{"compound": "WMoRe2", "space_group": "Fm-3m", "method": "r2SCAN", "compression modulus [GPa]": 340}
{"compound": "hexagonal LiRh6Si4 (lithium rhodium silicide)", "space_group": "P-6m2", "method": "r2SCAN", "compression modulus [GPa]": 203}
{"compound": "Fe2P-type Pd2Si", "method": "PBE", "compression modulus [GPa]": 178}
{"compound": "rhombohedral Zr3B4S", "space_group": "R-3m", "method": "PBE", "compression modulus [GPa]": 199}
{"compound": "NdPaRu3Si3", "space_group": "P4/nmm", "system": "no spin", "method": "r2SCAN", "compression modulus [GPa]": 130}
{"compound": "Li2CaPb", "space_group": "Fm-3m", "method": "r2SCAN+rVV10", "compression modulus [GPa]": 34}
{"compound": "U2NiC2", "space_group": "I4/mmm", "system": "no spin", "method": "r2SCAN", "compression modulus [GPa]": 175}
{"compound": "rhombohedral KScS2 (potassium scandium sulfide)", "space_group": "R-3m", "method": "r2SCAN+rVV10", "compression modulus [GPa]": 56}
{"compound": "monoclinic HgPdS2 (mercury palladium sulfide)", "space_group": "P2_1/c", "method": "r2SCAN", "compression modulus [GPa]": 50}
{"compound": "RbSr2Ta3O10", "space_group": "P4/mmm", "method": "r2SCAN", "compression modulus [GPa]": 103}
{"compound": "tetragonal Li2SiP2", "space_group": "I-42d", "method": "r2SCAN", "compression modulus [GPa]": 48}
{"compound": "B2 PdAl", "space_group": "Pm-3m", "method": "r2SCAN", "compression modulus [GPa]": 172}
{"compound": "cubic OsSi (osmium silicide)", "space_group": "Pm-3m", "method": "r2SCAN", "compression modulus [GPa]": 319}
{"compound": "orthorhombic PrRe4Si2 (praseodymium rhenium silicide)", "space_group": "Cmmm", "method": "PBE", "compression modulus [GPa]": 169}
{"compound": "hexagonal Ba6PbGe2 (barium lead germanide)", "space_group": "P-62m", "method": "r2SCAN+rVV10", "compression modulus [GPa]": 25}
{"compound": "orthorhombic ScPt2Ge (scandium platinum germanide)", "space_group": "Cmcm", "method": "r2SCAN", "compression modulus [GPa]": 171}